rev-vdW-DF2 predicts that cyclo[CH2CH2CH2CH2CH2CH2CHCH] on the Al/Cu-terminated η2-CuAl(001) surface (b < c < a setting) has a zero-point energy change on adsorption of -0.04 eV, a net Bader charge on the adsorbate of -1.31 e, a work function change on adsorption (one adsorbate per 1.23 nm²) of -0.04 eV and a highest harmonic wavenumber of the adsorbate of 2961 cm-1.
RPBE//rev-vdW-DF2 predicts that Ir(hfac)(CO)2* → Ir(hfac)(CO)* + CO* on Ir(111) + 23.0 B/nm² (1.61 nm² cell, hfac: hexafluoroacetylacetonate) (remark: the surface itself rearranges; the layer rearranges into a higher form than its reference, and a lower one may exist; the layer has a lower arrangement that the search missed; the search may have missed a lower arrangement of the layer) has an activation barrier from the adsorbed reactant of 0.86 eV.
harmonic transition-state theory on r2SCAN+rVV10//rev-vdW-DF2 predicts that the surface step Al(CH3)3(ads) → Al(CH3)2(ads) + CH3(ads) on Al/Ni-terminated NiAl(110) with a preadsorbed acac coverage of 2.4 nm⁻² (1.64 nm² cell, acac: acetylacetonate) (remark: the same calculation in rev-vdW-DF2 missed its lab check on clean surfaces' barriers) has a log10 of the backward rate constant in s⁻¹ (300 °C, per site at unit coverages) of 4.8.
DFT-r2SCAN predicts that Sn on In's site at the P core of the 30° Shockley partial in InP in F-43m (Burgers vector 1/6⟨112⟩, line along ⟨110⟩, glide plane (111), core structure: glide set, with its core atoms paired along the line, one defect per 16.7 Å of line) has a distance from Sn to its nearest atom (in the bulk, charge +1) of 2.54 Å and a Löwdin charge of Sn (in the bulk, charge +1) of 0.59 e.
optB88-vdW//rev-vdW-DF2 gives the dissociation of adsorbed CH2C into adsorbed CH2 and adsorbed carbon on the Si-terminated HfSi(210) surface (axis setting b < c < a) (remark: not checked against measurements; the surface itself rearranges) a reaction energy (each species adsorbed separately) of 0.53 eV.
RPBE gives the phosphorus-tantalum pair (P_Se–Ta_W) in 2H-tungsten(IV) selenide in #194 (2H polytype, at the measured lattice, charge 0, Cs symmetry, local vibrational mode: the 2nd highest of 3) a harmonic wavenumber of 351 cm-1.
HSE06 on r2SCAN+rVV10 geometries predicts that a free-standing (100) film of 4 cation layers cut from polar orthorhombic (Pca21) HfO2 (polar axis c, with 2 H2O taken up on each face per 25 Å² cell) (remark: not checked against measurements; sensitive to the arrangement of H; the k-mesh can miss a band edge) has an electron affinity (from the bulk band edge, mean of both faces) of 0.81 eV.
DFT-PBEsol gives the band of the antisymmetric N-H stretch of NH2 bonded to Hf (the lower in wavenumber of 2 such; one mode per cell) at the reacting site before the step N-HfCl(NH2)2* + NH3 → N-Hf(NH2)3* + HCl (earlier: HfCl4 binds at N-H and loses Cl as HCl, then NH3 replaces the grafted group's Cl with NH2, releasing HCl (twice)) on β-Si3N4(0001) with 6.0 NH2 and 6.0 NH per nm² (1.5 nm² cell) a mean length of the stretching bonds of 1.029 Å.
DFT-PBEsol predicts that W randomly substituted for Mo in molybdenum (Mo) in #229 (6.0 defects per 100 lattice sites) has a typical distance from W to the nearest W of 3.20 Å, a typical distance from W to the nearest Mo of 2.70 Å and a typical distance from Mo to the nearest Mo of 2.70 Å.
r2SCAN+rVV10 gives a short-circuited WN(0001)/Zn0.67Mg0.33O(0001)/WN(0001) capacitor with a wurtzite film and N-terminated electrodes (8 cation planes thick, ordered alloy with zigzag chains of the rarer cation, NiAs-type WN strained to fit the film, abrupt single-domain model, planes numbered from the interface P points away from) (remark: not checked against measurements; an electrode reconstructed) a mean cation Bader charge in cation plane 1 of 1.45 e, a mean cation Bader charge in cation plane 2 of 1.43 e, a mean cation Bader charge in cation plane 3 of 1.41 e, a mean cation Bader charge in cation plane 4 of 1.41 e, a mean cation Bader charge in cation plane 5 of 1.41 e and a mean cation Bader charge in cation plane 6 of 1.41 e.
r2SCAN+rVV10 predicts that Y-doped 180° (010) domain wall (Y on the Hf site) in the polar orthorhombic Pca2_1 phase of HfO2 (in-register polar layers, tetragonal pattern unchanged, biaxial strain +1% in the plane normal to the polar axis, defect charge -1, non-polar parent-cell position (0, 0, 0), 1 defect/53 Å² of wall) has a shortest bond of Y (at its best place at the wall) of 2.16 Å, a Bader charge of Y (at its best place at the wall) of 2.25 e, a shortest bond of Y (in its preferred domain) of 2.17 Å and a Bader charge of Y (in its preferred domain) of 2.25 e.
DFT-r2SCAN gives boron monoarsenide (BAs) in #216 (under [211] uniaxial tensile stress) (remark: not checked against measurements) an engineering tensile strain at the peak stress of 16.2 %.
DFT-HSE06 predicts that the manganese-tin pair (Mn_Ga–Sn_Ga) in gallium mononitride (GaN) (charge 0, spin 5/2, about C1 symmetry, nucleus: N with 2 Ga at 1.92 to 1.93 Å, 1 Sn at 2.00 Å and 1 Mn at 2.09 Å, 2.09 Å from the atom with the most spin) has a principal ¹⁴N hyperfine value (smallest in size) of 1.39 MHz, a principal ¹⁴N hyperfine value (middle in size) of 1.51 MHz, a principal ¹⁴N hyperfine value (largest in size) of 2.51 MHz and a core-polarization part of the isotropic ¹⁴N hyperfine coupling of -0.25 MHz.
DFT-HSE06 predicts that B on C's site next to P on C's site in 4H-SiC in P63mc (4H polytype, charge +1, spin 1/2, on the quasi-cubic site of C and the quasi-cubic site of C, about C1 symmetry, nucleus: Si with 3 C at 1.88 to 1.89 Å and 1 B at 1.94 Å, 1.94 Å from the atom with the most spin, mean of 2 alike) (remark: the isotropic part lacks core polarization) has an isotropic ²⁹Si hyperfine coupling a of 18.3 MHz and an axial ²⁹Si hyperfine coupling b (A∥ = a + 2b) of 0.43 MHz.
PBEsol ΔSCF on r2SCAN geometries predicts that the silicon-zirconium pair (Si_Al–Zr_Al) in alpha-aluminum(III) oxide (charge 0, atom: O with 1 Si at 1.72 Å and 3 Al at 1.89 to 2.13 Å, 1.7 Å from the defect) (remark: such values missed their lab check) has a core-level O 1s binding-energy shift (relative to the perfect crystal) of 0.56 eV.
ωB97M-V/SMD//B3LYP-D4 gives the cleavage of the In–N bond by aqueous HF2⁻ in the InCl2(H2O)-NHIn(OH)2(H2O) cluster model of InN (microsolvated by 3 extra waters, 1 mol/L etchant, metal binds the entering ligand first) (remark: this method missed its lab check; the change with temperature is unreliable; the metal has fewer neighbors than in many solids, so may react far more easily than its film; the metal may hold too few waters; ωB97M-V's barriers on metals are below measured ones; forms with a further bridge, which can be much lower, were left out) a Gibbs energy barrier at 80 °C (largest rise from the reactants or any minimum reached first, even off the path) of 70.7 kJ/mol and a log10 of the Eyring rate per bond in s⁻¹ (80 °C, 1 mol/L of etchant) of 2.4.
r2SCAN+rVV10 + harmonic transition-state theory on rescaled rev-vdW-DF2 geometries and vibrations gives near-surface F diffusion into the Si-terminated NiSi2(111) slab (5.9 fluorine adatoms per square nanometer (3 per cell), all left on the surface but the most weakly bound, which moves from its best buried site no deeper than 2.58 Å to its best site 2.58 to 5.16 Å deep) (remark: not checked against measurements; a whole plane shifted sideways, so it may depend on the slab's size) a log10 of the rate constant in s⁻¹ (200 °C) of 0.2, a log10 of the rate constant in s⁻¹ (300 °C) of 2.4 and a log10 of the rate constant in s⁻¹ (400 °C) of 3.9.
DFT-r2SCAN predicts that the recoil ejection of TiF from the surface of initially bare TiN(100), with N replaced by 3 F at 1.4 per nm² (outward normal kick, whole TiF moiety, anchored by 4 Ti-N and 1 Ti-F bonds, Ti 1.79 Å below the highest atom, 0.71 nm² cell, 0 K) (remark: not checked against measurements) has a frozen-atom removal energy (to take neutral TiF far away with every atom frozen) of 7.15 eV.
HSE06//r2SCAN+rVV10 gives the reaction OH(surface) + HBr(g) → Br(surface) + H2O(g) on OH-covered m-ZrO2(001) with 7.5 nm⁻² bridge-bonded OH, after one-for-one Br-for-OH exchange of 0.9 OH nm⁻² (surface unit cell of 1.07 nm²) (remark: not checked against measurements) a mean reaction energy (from zero up to this coverage) of 0.04 eV.
CCSD(T) with measured sublimation enthalpies and rev-vdW-DF2's formation energy of the solid predicts that TiSi2(s) formation via TiI4(g) + 6 SiH2Cl2(g) → TiSi2(s) + 4 SiHCl3(g) + 2 H2(g) + 4 HI(g) has a reaction enthalpy at 298 K of 1.61 eV.
TASK on r2SCAN geometries gives GaAlAs2 (P-4m2) with C on 6.25% of the Ga sites (6.8×10²⁰ cm⁻³) (ordered alloy, periodic array of neutral dopants, at the undoped r2SCAN lattice, no spin-orbit coupling) (remark: not checked against measurements; one dopant per cell can't show mixed charge states) a number of free carriers per dopant in the host's bands of 0.00.
LAK on r2SCAN geometries predicts that an H atom (neighbours In at 1.88 Å (which has 5 O), Ga at 2.08 Å (3 O), In at 2.32 Å (3 O); nearest O at 2.72 and 2.74 Å) at an O vacancy holding one H (charge 0; as H on metal; the missing O was bonded to 2 In and 1 Ga; nearest metals In at 2.0 Å, In at 2.1 Å, Ga at 2.2 Å, Ga at 3.4 Å and In at 3.5 Å) in a-InGaZnO4 obtained at a quenching rate of 270 K ps⁻¹ (remark: not checked against measurements; a learned potential made the glass; the structure isn't a minimum in HSE06; this form is never the stable one in HSE06) has an isotropic ¹H hyperfine coupling of 159 MHz, a principal ¹H hyperfine value (smallest in size) of 152 MHz, a principal ¹H hyperfine value (middle in size) of 152 MHz and a principal ¹H hyperfine value (largest in size) of 173 MHz.
r2SCAN+rVV10 predicts that a Fe monomer on bare ZrN(100) (remark: this method missed its lab check on metal adatoms; the program warned about an electronic state) has an adsorption energy from the free atom (negative if bound) of -3.105 eV.
LAK on r2SCAN geometries gives an O atom (bonded to 3 Ga; 3.61 Å from the defect) at an O vacancy with one H 2.0 Å away (charge -1; as H on metal; the missing O was bonded to 3 Ga; the metals nearest to the vacant site are Ga at 1.2 Å, Ga at 1.5 Å, Ga at 2.9 Å, Ga at 3.3 Å and Ga at 3.5 Å) in amorphous Ga-Zn oxide (Ga:Zn = 5:1) (remark: such values missed their lab check; a learned potential made the glass; metals trap two of the electrons; includes a lasting rearrangement of the glass) a quadrupole coupling C_Q of ¹⁷O of 4.77 MHz.
DFT-r2SCAN predicts that interstitial nitrogen diffusion in ditantalum carbide (Ta2C) in #164 (at the highest saddle for 3D diffusion, N coordinated by 6 Ta, host C displaced off lattice sites) has a Bader charge of N of -1.77 e and a Bader volume of N of 10.0 Å³.
DFT-PBEsol predicts that Ba-doped polar orthorhombic Hf0.25Zr0.75O2 (Pca2₁) with Ba on 3.12% of cation sites and charge-compensating vacancies on 1.56% of O sites (stress-free, Zr24Hf7BaO63 SQS supercell, one configuration) (remark: not checked against measurements) has a Hill bulk modulus of 194 GPa and a Hill shear modulus of 98 GPa.
DFT-r2SCAN gives an In atom (bonded to 5 O; 3.75 Å from the defect) at an O vacancy holding two H (charge +2; as one H on metal and a hydroxyl; the missing O was bonded to 3 In and 1 Ga; nearest metals In at 2.1 Å, In at 2.2 Å, Ga at 2.4 Å, In at 2.4 Å and Ga at 3.7 Å) in amorphous In-Ga-Zn oxide (In:Ga:Zn = 3:2:1) (remark: such values missed their lab check, which had only other elements; a learned potential made the glass) a quadrupole coupling C_Q of ¹¹⁵In of 231 MHz and a field-gradient asymmetry η of 0.76.
r2SCAN+rVV10 gives the band of the umbrella of CH3 bonded to N (mixed with the antisymmetric deformation of CH3 bonded to N; 2 modes per cell) at the reacting site after the step SiMe3(NMe2) → SiMe3* + NMe2* on bare α-quartz SiO2(0001), closed by siloxane bridges (1.4 nm² supercell) (remark: not checked against measurements; the product may have lower forms) an infrared intensity (per cell, field normal to the surface) of 0.3 km/mol.
rev-vdW-DF2//PBE0-D3(BJ) predicts that the gas-phase reaction CH3CH2N(CH3)CH3 → HN(CH3)2 + C2H4 (remark: the same calculation in ωB97M-V missed its lab check on main-group barriers) has an activation enthalpy at 298 K (one step) of 247.3 kJ/mol.
LAK on r2SCAN geometries predicts that an In atom (bonded to 6 O at 2.07 to 2.47 Å) in amorphous InGaO_x (In/Ga = 2/1) (defect-free, melt-quenched sample 7) (remark: such values missed their lab check, which had only other elements; a learned potential made the glass; the sign means little, as η is near 1) has a quadrupole coupling C_Q of ¹¹⁵In of 243 MHz.
DFT-r2SCAN predicts that an extra Re atom in amorphous W50Si20N30 (relaxed from the largest voids, mean over sites) (remark: a learned potential made the glass) has a Bader charge of Re (at the easiest hop's saddle) of -0.02 e, a Bader volume of Re (at the easiest hop's saddle) of 16.7 Å³, a magnetic moment of Re (at the easiest hop's saddle) of 0 μB and a distance from Re to its nearest atom (at the easiest hop's saddle) of 2.12 Å.
r2SCAN ΔSCF on r2SCAN+rVV10 geometries predicts that a surface Pt atom (bonded to 9 Pt, and to Cl of the adsorbate; level with the adsorbate-free surface's top heavy atom; one of 3 alike) beside the adsorbed product of the step TiCl4 → TiCl3* + Cl* on clean Pt(111) (surface coverage 0.94 nm⁻²) (remark: its lab check passed, but had no case like this; the program warned about the relaxation's electronic state; the product may have lower forms) has a core-level Pt 4f7/2 binding energy (from the Fermi level, calibrated to one measured line) of 70.94 eV, a core-level Pt 4f7/2 binding-energy shift (relative to the substrate's own line) of -0.12 eV, an initial-state part of the Pt 4f7/2 shift (relative to the substrate's own line) of -0.22 eV and a final-state (screening) part of the Pt 4f7/2 shift (relative to the substrate's own line) of 0.10 eV.